{"formula": "amorphous oxide with a metal composition of In:Ga:Zn = 2:1:1", "case": "Ga atom (neighbours O at 1.95, 1.96, 1.97, 2.11 and 2.13 Å; H at 1.61 Å; nearest metal Zn at 2.77 Å; 1.61 Å from the defect) at interstitial H (charge -1; as H on metal; nearest metals Ga at 1.6 Å, In at 2.6 Å, Ga at 2.7 Å, Zn at 2.7 Å and Ga at 2.8 Å)", "xc": "HSE06 on r2SCAN geometries", "remark": "such values missed their lab check; a learned potential made the glass; usually not the lowest form at this charge", "C_Q(⁷¹Ga) [MHz]": -26.6, "asymmetry η_Q of the quadrupole coupling tensor": 0.25}
{"formula": "amorphous gallium zinc oxide with an atomic Ga:Zn ratio of 1:2", "case": "Ga atom (bonded to 4 O; 3.00 Å from the defect) at an O vacancy with one H 3.8 Å away (charge -1; as H on metal; the missing O was bonded to 2 Ga and 1 Zn; the metals nearest to the vacant site are Zn at 1.7 Å, Ga at 1.8 Å, Zn at 2.1 Å, Zn at 2.4 Å and Zn at 2.8 Å)", "xc": "LAK on r2SCAN geometries", "remark": "such values missed their lab check; a learned potential made the glass; metals trap two of the electrons, and in HSE06 such forms are almost never as stable as charge +1", "C_Q(⁷¹Ga) [MHz]": 28.1}
{"formula": "amorphous Ga-Zn oxide (Ga:Zn = 2:1)", "case": "Ga atom (bonded to 4 O; 3.88 Å from the defect) at interstitial H (charge -1; as H on metal; nearest metals Ga at 1.6 Å, Zn at 1.9 Å, Ga at 3.0 Å, Ga at 3.3 Å and Ga at 3.6 Å)", "xc": "DFT (r2SCAN)", "remark": "such values missed their lab check; a learned potential made the glass; usually not the lowest form at this charge; includes a lasting rearrangement of the glass", "C_Q(⁷¹Ga) [MHz]": 17.1, "asymmetry η_Q of the quadrupole coupling tensor": 0.36}
{"formula": "amorphous Ga2O3", "case": "Ga atom (bonded to 4 O; 3.26 Å from the defect) at an O vacancy holding two H (charge +2; as one H on metal and a hydroxyl; the missing O was bonded to 3 Ga; nearest metals Ga at 1.7 Å, Ga at 2.1 Å, Ga at 2.9 Å, Ga at 3.3 Å and Ga at 3.4 Å)", "xc": "LAK on r2SCAN geometries", "remark": "such values missed their lab check; a learned potential made the glass", "C_Q(⁷¹Ga) [MHz]": -21.1}